Calculated properties

Calculations on Al3InN2As2 [P3m1] with PBE (remark: doubtful: the cell and its end members may not have kept one structure) yield an excess enthalpy over a mechanical mixture of P3m1 Al2NAs and P3m1 In2NAs of -12.48 meV/atom.